DFT results

Sc4O4Se3 (Amm2) / DFT (r2SCAN) / m*_h,b: 0.28 m₀ / effective hole mass parallel to a: 0.41 m₀ / hole effective mass along c: 1.7 m₀
Na2CaCeTe4 (P2/m) / r2SCAN+rVV10 / hole effective mass at 12° from [101]: 1.1 m₀ / hole effective mass at 12° from [10−1]: 2.1 m₀ / m*_h,b: 2.1 m₀
Rb2Al2V2O9 (P-1) / DFT (r2SCAN) / effective hole mass along a direction 7 degrees from the crystallographic b axis: 6.1 m₀ / hole eff. mass (4° from ab-plane normal): 12 m₀ / effective hole mass along a direction 13° from the a axis: 19 m₀
TmMnO3 (Pnma) / r2SCAN+U / m*_h,b: 1.7 m₀ / effective hole mass parallel to a: 2.6 m₀ / hole effective mass along c: 4.8 m₀
anhydrous magnesium oxalate (P2_1/c) / DFT (r2SCAN) / valence-band hole effective mass at an angle of 12° to the reciprocal axis a*: 1.8 m₀ / m*_h,b: 2.4 m₀ / m_h at 12° to [001]: 3.2 m₀
Ba2Ta2O7 (Cmcm) / DFT (r2SCAN) / hole effective mass along c: 1.6 m₀ / m*_h,b: 2.0 m₀ / effective hole mass parallel to a: 4.7 m₀
indium(I) tetraiodoindate(III) (Pnna) / r2SCAN+rVV10 / hole effective mass along c: 0.90 m₀ / effective hole mass parallel to a: 2.4 m₀ / m*_h,b: 8.9 m₀
Ca3Co2H12 (P-3m1) / DFT (r2SCAN) / in-plane (ab) hole effective mass: 43 m₀ / hole effective mass along c: 49 m₀
NBrCl (P-1) / r2SCAN+rVV10 / hole effective mass at 24° from [10−1]: 0.89 m₀ / hole effective mass at 7° from [101]: 2.2 m₀ / m_h* (3° from b*): 11 m₀
Ag3ZnF8 (Cm) / DFT (r2SCAN) / m*_h,b: 4.8 m₀ / effective hole mass along a direction 13° from the a axis: 8.8 m₀ / hole eff. mass (13° from ab-plane normal): 16 m₀
Li4PmTm3Te8 (R-3m) / r2SCAN+rVV10 / in-plane (ab) hole effective mass: 0.83 m₀ / hole effective mass along c: 0.36 m₀
ReBr2Cl2 (C2/m) / r2SCAN+rVV10 / effective hole mass along a direction 20° from the a axis: 2.3 m₀ / hole eff. mass (20° from ab-plane normal): 2.9 m₀ / m*_h,b: 5.0 m₀